{"formula": "cesium silver sulfide (Cs₁₂Ag₂S₅)", "sg": "P1̄", "xc": "GGA-PBE", "ρ [g/cm^3]": 3.22, "cohesive energy (E_coh) [eV/atom]": 2.28}
{"formula": "praseodymium molybdenum oxide (Pr₂Mo₄O₁₅)", "sg": "P1̄", "xc": "r²SCAN+rVV10", "ρ [g/cm^3]": 4.69, "energy relative to competing phases [meV per atom]": 18}